## calcite-type indium borate (space group R3̄c, #167), erbium atom occupying an indium lattice site, under the most favorable growth conditions for the defect
r²SCAN with HSE06 band edges results
midgap formation energy: 0.23 eV

## CdAlAsSe (space group R3m), Fe on Al's site, in the growth that favours it most
r²SCAN+rVV10 with HSE06 band edges results
midgap formation energy: 1.16 eV